Computed values

AlTi4N3 MAX phase, (10-11) facet, terminated by N (out of TiN), with N, N, Ti, Ti (out of TiN) and Ti beneath / r²SCAN / E_vac − EF: 4.69 eV
hexagonal YFeCo3B [P6/mmm, No. 191], (0001) facet, YFe2-terminated, with 3 Co beneath / r²SCAN / E_vac − EF: 4.05 eV
tetragonal Ti4IrAg [P4/mmm, No. 123], (100) facet, Ti2Ir-terminated, with Ti2Ag beneath / r²SCAN / E_vac − EF: 3.66 eV
tetragonal BeP2 [P4_12_12, No. 92], (101) facet, BeP-terminated, with P beneath / r²SCAN / E_vac − EF: 5.41 eV
Pt2AuZn4 [Cmmm], (010) surface, ending in Pt over 2 Zn / r²SCAN / E_vac − EF: 4.78 eV
tetragonal Ba2PdGa10 [I4/mmm, No. 139], (001) facet, terminated by half a plane of Ba, with Ga beneath / r²SCAN / E_vac − EF: 2.08 eV
tetragonal Pr2BiO2 [I4/mmm, No. 139], (001) facet, Bi-terminated, with Pr beneath / r²SCAN / E_vac − EF: 4.98 eV
hexagonal Sc3PtAl3Ge2 [P-62m, No. 189], (0001) facet, Sc3Pt-terminated, with Al3Ge2 beneath / r²SCAN / E_vac − EF: 3.90 eV
hexagonal YbHgSn [P6_3mc, No. 186], (0001) facet, Yb-terminated, with Hg beneath / r²SCAN / E_vac − EF: 2.41 eV
tetragonal Pd5SnAs [P4/mmm, No. 123], (100) facet, Pd3As-terminated, with Pd2Sn beneath / r²SCAN / E_vac − EF: 4.77 eV
ZrRh3B [Pm-3m], (100) surface, ending in Rh2B over ZrRh / r²SCAN / E_vac − EF: 5.44 eV
BaPd2As2 [P4/mmm], (101) surface, ending in As over BaPd / r²SCAN / E_vac − EF: 3.90 eV
Ni3AuSi6 [R-3m], (10-11) surface, ending in Si over Si, Ni and Au / r²SCAN / E_vac − EF: 4.92 eV
tetragonal Zr4GeP [P4/mcc, No. 124], (001) facet, GeP-terminated, with 4 Zr beneath / r²SCAN / E_vac − EF: 4.45 eV
monoclinic AuSnAs [C2, No. 5], (110) facet, terminated by half a plane of Sn, with Au beneath / r²SCAN+rVV10 / E_vac − EF: 4.55 eV
monoclinic Ca3Zn2Al4 [C2/m, No. 12], (100) facet, Zn-terminated, with Al beneath / r²SCAN / E_vac − EF: 3.68 eV
Sc4Mg3Ga [P4/mmm], (100) surface, ending in 4 Sc over Mg3Ga / r²SCAN / E_vac − EF: 3.15 eV
orthorhombic ErIrSi [Pnma, No. 62], (001) facet, Er-terminated, with Si beneath / r²SCAN / E_vac − EF: 2.74 eV
monoclinic Eu2Os3B5 [C2, No. 5], (001) facet, Eu-terminated, with B beneath / r²SCAN / E_vac − EF: 2.09 eV
Sc2Zn5In [Amm2], (011) surface, ending in Zn over In / r²SCAN / E_vac − EF: 4.14 eV
orthorhombic PrRe4Si2 [Cmmm, No. 65], (110) facet, terminated by half a plane of Pr, with Re beneath / r²SCAN / E_vac − EF: 3.77 eV
FeCo3Ga2 [P-3m1], (10-11) surface, ending in half a plane of Ga over 3 Co / r²SCAN / E_vac − EF: 4.54 eV
hexagonal MgAuGa [P-62m, No. 189], (11-20) facet, Ga-terminated, with 2 Mg beneath / r²SCAN / E_vac − EF: 3.83 eV
Ge2Te3 [P-31m], (0001) surface, ending in 3 Te over Ge / r²SCAN+rVV10 / E_vac − EF: 5.07 eV
Ti5O9 [P-1], (001) surface, ending in O over Ti2O and O / r²SCAN / E_vac − EF: 3.62 eV
orthorhombic Y2Ru2In [Immm, No. 71], (101) facet, In-terminated, with Y beneath / r²SCAN / E_vac − EF: 3.86 eV
UPd2Ge2 [I4/mmm], (101) surface, ending in half a plane of U over Pd / r²SCAN / E_vac − EF: 3.50 eV
hexagonal SrLaPd4In2 [P-6m2, No. 187], (10-10) facet, terminated by half a plane of In, with LaPd2 beneath / r²SCAN / E_vac − EF: 3.77 eV
monoclinic ScNb2O6 [P2_1/c, No. 14], (11-1) facet, terminated by 3 O, with Sc2Nb4O6 beneath / r²SCAN / E_vac − EF: 4.41 eV
L12 Ti3Hg, (110) facet, terminated by 2 Ti, with TiHg beneath / r²SCAN / E_vac − EF: 3.48 eV
MgZrZnGa [Pmmm], (010) surface, ending in MgGa over ZrZn / r²SCAN / E_vac − EF: 3.70 eV
orthorhombic GaTi2V2Se8 [Imm2, No. 44], (011) facet, Ga-terminated, with Se beneath / r²SCAN / E_vac − EF: 5.59 eV